DFT results

When orthorhombic InPd₄Mn₃ [Pmma] is calculated with r²SCAN, the density is 9.42 g/cm³, the energy above competing phases is 44 meV/atom, the cohesive energy is 4.07 eV/atom and the states at Fermi level is 0.27 per eV per atom.
When tetragonal TaTi₂O₆ [P4̄2₁m] is calculated with r2SCAN+U, the formation energy is -3.26 eV per atom.
We ran r2SCAN+rVV10 on triclinic MoSr₃Te₅ [P1̄] and found that its theoretical band gap is 0.00 eV.
When tetragonal CuSb [P4/nmm] (no spin) is calculated with r2SCAN+rVV10, the density is 7.22 g/cm³, the cohesive energy is 3.30 eV/atom and the states at Fermi level is 0.369 per eV per atom.
When hexagonal NiS is calculated with r2SCAN+rVV10, the theoretical least direct gap is 0.97 eV.
When orthorhombic Co₄Ge₅ [Pnma] is calculated with r²SCAN, the volume is 13.9 Å³ per atom.
When hexagonal RhBa₃As₃ [P6₃/mmc] is calculated with r²SCAN, the magnetic moment is 0.00 μB per atom.
When RhZn3As3 [R-3] is calculated with r2SCAN+rVV10, the magnetic moment is 0.00 μB per atom.
We ran r2SCAN+U on monoclinic VNiLiO₄ [C2/c] and found that its theoretical least direct gap is 2.94 eV.
We ran r²SCAN on tetragonal Tb₄Fe₂Ni₂C₄H [P4₂/mmc] and found that its volume is 14.4 Å³ per atom.
We ran r2SCAN+U+rVV10 on Ga2TiO4Se [Pbcm] and found that its density is 4.83 g/cm³ and its energy above competing phases is 74 meV/atom.
We ran r²SCAN on the (110) surface of Pd9Pb [Cmmm] and found that its surface energy is 1.55 J/m².
When orthorhombic TiPd₃O₅ [Cmmm] is calculated with HSE06, the magnetic moment is 0.00 μB per atom.
We ran r2SCAN+rVV10 on trigonal Sn₃MgAs₂Br₂ [P3̄m1] and found that its volume is 26.1 Å³ per atom.
We ran r2SCAN+rVV10 on monoclinic Hg₂Ag₂GeO₅ [P2₁] and found that its formation energy is -0.76 eV per atom.
We ran r²SCAN on the (01-11) surface of KNaMoO4 [P3m1] (remark: perhaps lowered by a distortion) and found that its surface energy is 0.33 J/m².
We ran r²SCAN on the (015) surface of orthorhombic Mn₃B₄ [Immm] and found that its work function is 4.59 eV.
When monoclinic ZrCa₂O₃ [P2₁/m] is calculated with r²SCAN, the formation energy is -2.97 eV per atom.
We ran r²SCAN on trigonal MgYLaO₄ [P3̄m1] and found that its volume is 14.1 Å³ per atom.
When monoclinic SnCuCaS₂ [Pm] is calculated with r²SCAN, the density is 4.37 g/cm³, the energy above competing phases is 43 meV/atom, the cohesive energy is 4.17 eV/atom and the states at Fermi level is 0.08 per eV per atom.
We ran r²SCAN on monoclinic Ru₄Nb₅B [Pm] and found that its volume is 14.9 Å³ per atom.
We ran r²SCAN on monoclinic Ca₃Ba₂O₅ [C2/m] and found that its magnetic moment is 0.00 μB per atom.
We ran r²SCAN on rhombohedral ThLuO₃F [R3̄m] and found that its formation energy is -4.13 eV per atom.
When trigonal Co₂FeTi₂Sb₃ [P3m1] is calculated with r²SCAN, the magnetic moment is 0.00 μB per atom.